DFT results

Task: estimate the HSE06@PBE result for monoclinic ordered Ga₀.₅Al₀.₅N (space group Cm).
Answer: theoretical band gap 4.0 eV

Q: What does DFT (LDA) give for rhombohedral LiInCl₄ (space group R-3m)?
A: The theoretical band gap is 1.9 eV.

Task: estimate the DFT (PBEsol) result for rhombohedral Pb₂ZrSnO₆ (space group R3m).
Answer: theoretical smallest direct gap 2.936 eV

Task: estimate the RPBE result for trigonal Ag₅SnPbO₆ (space group P312) (under uniaxial strain of -2.25% in the [11-20] direction).
Answer: density of states within about 0.4 eV of the Fermi level 0.125 states/eV per atom

Task: estimate the SevenNet-l3i5 (machine-learned potential) result for Cs2TiPAs (space group Immm).
Answer: volume 46 Å³/atom

Task: estimate the DFT (PBEsol) result for orthorhombic TaNbCN (space group Pmm2) (+2.4% biaxial strain in (010), no Poisson relaxation).
Answer: theoretical band gap 0.0 eV

Q: What does CHGNet 0.3.0 (machine-learned potential) give for tetragonal CaCdO₂ (space group P4/mmm)?
A: The volume is 15 Å³/atom.

Task: estimate the DFT (PBEsol) result for monoclinic ZnSiO₃ (space group C2/m).
Answer: electron effective mass 0.33 m_e